We ran r²SCAN+rVV10 on trimethylgallium adsorbed on clean TiN(100) surface (surface cell area 1.16 nm²) and found that its Δμ$_{z}$ of the cell on adsorption, with z along the outward normal and positive meaning positive end outward is -0.14 e Å, its work function change upon adsorption is 0.19 eV, its ZPE correction to E$_{ads}$ is 0.06 eV and its ΔS$_{ads}$^harm at 250 °C, 1 bar is -206 J/(mol K).
We ran r²SCAN+rVV10 on 1,3-diisopropylimidazol-2-ylidene adsorbed on amorphous SiO$_{2}$ with 4.1 OH/nm² (surface cell area 1.45 nm²) (remark: one patch of a glass that a learned potential made; the slab has a lower form) and found that its Δμ$_{z}$ of the cell on adsorption, with z along the outward normal and positive meaning positive end outward is 1.20 e Å, its ZPE correction to E$_{ads}$ is 0.08 eV and its ΔS$_{ads}$^harm at 250 °C, 1 bar is -197 J/(mol K).